Computed values

Task: estimate the HSE06 result for the (11$\bar{2}$0) facet of trigonal CaScCu$_2$Ge$_2$ (P$\bar{3}$m1) (film thickness 8.4 Å).
Answer: work function Φ 3.98 eV

Q: What does optB88-vdW give for the (100) surface of Ti2Pd2Ag (P4/mbm) (7.4 Å film)?
A: The work function Φ is 4.16 eV.

Task: estimate the r2SCAN+SOC result for the (110) facet of monoclinic YAu$_3$Ga$_2$ (C2/m) (film thickness 8.5 Å).
Answer: work function Φ 3.98 eV

Q: What does N12 give for a film with its surfaces parallel to the (11$\bar{2}$0) planes of Y$_2$CuAs$_2$ (roughly 8 angstroms thick, using the ordered phase's crystallographic axes, outermost copper atoms replaced by gold)?
A: The work function Φ is 3.66 eV.

Task: estimate the PBEsol result for the (11$\bar{2}$0) facet of rhombohedral CoCuSn$_4$ (R$\bar{3}$m) (film thickness 4.4 Å).
Answer: work function Φ 4.36 eV

Task: estimate the PBEsol result for the (001) facet of cubic ZrBi (P2$_1$3) (film thickness 8.6 Å).
Answer: work function Φ 3.93 eV

Task: estimate the HSE06 result for a film with its surfaces parallel to the (100) planes of Ba$_3$Pd$_7$In$_2$ (thickness: approx. 14 Å, indexing: ordered cell) (remark: doubtful: a label or description may not fit the structure that was computed).
Answer: work function Φ 3.28 eV

Q: What does HSE06 give for a film with its surfaces parallel to the (001) planes of CaRhSn$_2$ (t ≈ 15 Å, outermost Sn atoms replaced with Ga)?
A: The work function Φ is 4.00 eV.

Q: What does r2SCAN give for the (101) facet of tetragonal LaIrSbO (P4/nmm) (film thickness 7.6 Å)?
A: The work function Φ is 3.67 eV.

Task: estimate the vdW-DF-C09 result for the (001) surface of LaNiAu2 (Cmcm) (15.0 Å film).
Answer: work function Φ 4.04 eV

Q: What does r2SCAN give for the (100) facet of monoclinic Fe$_5$Ga (C2/m) (film thickness 6.9 Å)?
A: The work function Φ is 4.03 eV.

Task: estimate the PBEsol result for the (110) facet of tetragonal Ta$_2$NbWC$_4$ (P4mm) (film thickness 8.8 Å).
Answer: work function Φ 3.85 eV

Q: What does SG4 give for the (110) surface of Ca2MgAu (P4/mmm) (10.2 Å film)?
A: The work function Φ is 2.76 eV.

Task: estimate the r2SCAN result for the (001) facet of monoclinic Zn$_4$Ga$_5$Al$_2$ (C2/m) (film thickness 12.1 Å).
Answer: work function Φ 4.42 eV

Task: estimate the PBEsol result for the (100) facet of monoclinic Ru$_2$CuAl$_6$ (C2/m) (film thickness 16.7 Å).
Answer: work function Φ 3.97 eV

Q: What does HSE06 give for the (100) surface of TiMoCu (P4/nmm) (4.7 Å film)?
A: The work function Φ is 3.76 eV.

Q: What does HSE06 give for the (110) facet of monoclinic Ca$_2$PtAs$_2$ (C2/m) (film thickness 7.9 Å)?
A: The work function Φ is 4.17 eV.

Task: estimate the rVV10 result for an ultrathin sheet of tetragonal V$_2$S (P4/nmm) (number of layers: 1).
Answer: work function Φ 4.51 eV

Task: estimate the r2SCAN+SOC result for the (110) facet of tetragonal MgTiAu$_4$ (P4/mmm) (film thickness 4.8 Å).
Answer: work function Φ 4.59 eV

Task: estimate the PBEsol result for the (110) facet of tetragonal MgHfPt$_2$Bi$_2$ (I$\bar{4}$2d) (film thickness 9.1 Å).
Answer: work function Φ 4.12 eV

Task: estimate the HSE12s result for the (110) facet of triclinic V$_2$Mo$_{13}$ (P$\bar{1}$) (film thickness 8.3 Å).
Answer: work function Φ 3.68 eV

Q: What does mBEEF give for the (110) facet of tetragonal RhNiCu$_4$ (P4/mmm) (film thickness 7.3 Å)?
A: The work function Φ is 4.78 eV.

Q: What does r2SCAN give for the (110) facet of tetragonal TiW$_8$ (I4/mmm) (film thickness 13.4 Å)?
A: The work function Φ is 4.89 eV.

Q: What does r2SCAN+D3(BJ) give for the (0001) facet of rhombohedral HfPd$_3$ (R$\bar{3}$m) (film thickness 11.5 Å)?
A: The work function Φ is 4.91 eV.